1. fluorinated m-HfO<sub>2</sub>(001) with 7.6 bridging F/nm², surface Hf atom (bonded to 5 O and 2 F, and to O of the adsorbate; 1.3 Å below the adsorbate-free surface's top heavy atom) beside intact adsorbed H2O2, at a coverage of 0.95/nm²: r2SCAN on r2SCAN+rVV10 geometries (remark: one of several forms of this termination; the surface is metastable, as it has a lower form) Hf Bader charge (ground state) 2.70 e, Bader charge of Hf with the core hole (hole charge included) 2.86 e